Computed values

| Formula | Space group | System | Theory | Remark | Result |
|---|---|---|---|---|---|
| reaction SiH₂F₂(g) → SiH₂F(g) + F(g) | - | - | ωB97M-V//ωB97X-D3(BJ) | not checked against measurements | bond cleavage energy at 0 K 6.82 eV |
| the reaction SiHF* → SiF* + H* on Rh(111) | - | - | optB88-vdW//rev-vdW-DF2 | not checked against measurements | reaction energy with each species adsorbed separately -0.82 eV |
| pair of neutral B and Tl atoms in vacuum | - | lowest-energy state found, classical scattering from the repulsive branch, as a function of c.m. collision energy | scalar-relativistic PBE0 | not checked against measurements | transport cross-section σ_tr at E = 100 eV 2.81 Å²; transport cross-section σ_tr at E = 300 eV 1.63 Å²; transport cross-section σ_tr at E = 1000 eV 0.787 Å²; transport cross-section σ_tr at E = 3000 eV 0.354 Å² |
| aqueous cleavage of the Ge-O bond of Ge(OH)2F-OSiH3 (a cluster model of SiGe's oxide) by H2O2 (keeping its O-O bond) | - | 3 additional explicit water molecules, 1 M etchant, associative mechanism | ωB97M-V/SMD//B3LYP-D4 | this method missed its lab check | ΔE‡_elec(gas) contribution to ΔG‡ (25 °C) -69.2 kJ/mol; continuum solvation term of the activation Gibbs energy ΔG‡ at 25 °C 57.5 kJ/mol; ΔZPE term of the free-energy barrier ΔG‡ at 25 °C 6.8 kJ/mol; thermal enthalpy contribution to the Gibbs free energy of activation at 25 °C -3.1 kJ/mol; −TΔ‡S (25 °C) 59.9 kJ/mol |
| Cu | Fm-3m | In-Rh pair (In on Cu's site and Rh on Cu's site), 108-site supercell | PBEsol on rescaled r2SCAN geometries | not checked against measurements; only an order of magnitude, with no vibrational entropy | log₁₀ K_pair at 100 °C (dilute-limit equilibrium ratio of pair concentration to the product of isolated-solute concentrations, all per host atom) 2.9; log₁₀ K_pair at 400 °C (dilute-limit equilibrium ratio of pair concentration to the product of isolated-solute concentrations, all per host atom) 2.2 |
| hydroxylated m-HfO₂(-111) with terminal and bridging OH coverages of 2.3 and 2.3 nm⁻² | - | O atom (bonded to P, and to Hf of the surface) of intact adsorbed BuPO3H2, surface coverage 0.76 nm⁻² | r2SCAN ΔSCF on r2SCAN+rVV10 geometries | its lab check passed, but had no case like this; at best metastable, as a reacted form is lower | O 1s core-electron binding energy (CEBE) from the adsorbate-free substrate's vacuum level on a scale anchored to one measured line 536.43 eV; O 1s BE shift from the substrate signal 1.23 eV; O 1s CLS in the initial-state approximation, relative to the substrate peak 0.16 eV; O 1s final-state shift vs. the substrate line 1.07 eV |
| antipolar orthorhombic (Pbca) ZrO2 with Ti on 6.25% of the cation sites | - | clamped to the polar phase's (001) plane at +1% biaxial strain, in its own lowest orientation, one quasi-random Zr30Ti2O64 cell | HSE06 on r2SCAN+rVV10 geometries | not checked against measurements | ΔE_HOMO relative to the polar Pca2_1 film, aligned at the anions -0.11 eV; CBM relative to the polar Pca21 film's CBM, anion-aligned -0.18 eV |
| adlayer of chd on Al-terminated RuAl(100) | - | 1.07 nm² cell, chd: 1,3-cyclohexadiene | optB88-vdW//rev-vdW-DF2 | not checked against measurements; at best metastable in rev-vdW-DF2; a forced packing, past saturation | average E_ads at 4.7 adsorbates/nm², negative for exothermic adsorption -0.09 eV |
| dissociation of adsorbed BF into adsorbed B and F on Mo(111) | - | - | rev-vdW-DF2 | this method missed its lab check | energy barrier for the surface reaction from the adsorbed initial state 0.68 eV |
| amorphous phase of In-Ga-Zn-O with 2:3:1 cation stoichiometry | - | In atom (bonded to 6 O; 3.57 Å from the defect) at an O vacancy holding two H (charge 0; as two H on metals; the missing O was bonded to 1 In and 2 Ga; nearest metals Ga at 1.8 Å, In at 2.1 Å, Ga at 2.5 Å, Zn at 3.3 Å and Ga at 3.4 Å) | DFT (r2SCAN) | not checked against measurements; a learned potential made the glass; with the core hole its sign may differ | initial-state chemical shift of the In 1s binding energy from its mean in the defect-free film -0.06 eV; ΔE_B(In 1s, initial state) with respect to the same site in the defect-free cell 0.00 eV |
| amorphous phase of In-Ga-Zn-O with 1:3:6 cation stoichiometry | - | Zn atom (bonded to 4 O at 1.87 to 2.11 Å), sample 4, generated by quenching, no defect introduced | LAK on r2SCAN geometries | such values missed their lab check; a learned potential made the glass | zinc-67 quadrupolar coupling C_Q -30.0 MHz |
| gas-phase dissociation Pt(CO)2(NCMe)⁺ → Pt(CO)2 + MeCN⁺ | - | NCMe: acetonitrile | ωB97M-V//ωB97X-D3(BJ) | not checked against measurements | ΔE_diss(0 K) 5.13 eV |
| ScAlGe | Cmcm | r2SCAN structure, axes a < c < b | r2SCAN+SOC | - | ballistic conductance per unit area across the (111) plane 0.421 ×10¹⁵ S/m² |
| beta-silicon nitride | - | substitutional In on the Si site, charge state -3, In relaxed off-center, resembling an interstitial–vacancy pair | DFT (PBEsol) | its small supercell probably lowers the symmetry | smallest eigenvalue of the on-site force-constant matrix of In 6.4 eV/Å²; middle eigenvalue of the on-site force-constant matrix of In 8.2 eV/Å²; on-site force constant of In along the stiffest direction 17.1 eV/Å² |
| monoclinic P21/c ZrO₂ doped with 6.25% Ge on the cation sites | - | polar-phase (111) in-plane lattice, ε_∥ = -2%, this phase in its lowest-energy epitaxial orientation, single quasirandom Zr₃₀Ge₂O₆₄ supercell | r2SCAN+rVV10 | the monoclinic phase is strongly distorted | unit-cell volume per cation site 34.60 Å3; mean in-plane stress (tensile positive) -1.7 GPa |
| diamond cubic Si | Fd-3m | interstitial Mn, charge +1, spin 2, about C3v symmetry, nucleus: Si with 4 Si at 2.34 to 2.41 Å and 1 Mn at 2.47 Å, 2.47 Å from the atom with the most spin, mean of 3 alike | r2SCAN on HSE06 geometries | the isotropic part lacks core polarization | isotropic ²⁹Si hyperfine parameter A_iso 3.04 MHz; anisotropic part b of the silicon-29 hyperfine interaction (where A∥ = a + 2b) 1.39 MHz |